{"compound": "bare In0.5Ga0.5As(110)", "system": "surface As atom (bonded to Ga and 2 In, and to Si of the adsorbate; 0.4 Å below the adsorbate-free surface's top heavy atom) beside reacted SiH2I2 (split into H2ISi (on As) and I (on In)), coverage 0.69 per nm²", "method": "r²SCAN+rVV10", "remark": "the alloy is an ordered stand-in; other products may be lower", "As–Ga bond length [angstrom]": 2.47, "smallest bond length d(As–In) [angstrom]": 2.67, "maximum bond distance r_max(As–In) [angstrom]": 2.75, "d(As–Si_ads) [angstrom]": 2.33}